Task: estimate the HSE06+D3 result for monoclinic CdSbO2F (P21/m, No. 11).
Answer: calculated min. direct gap 3.175 eV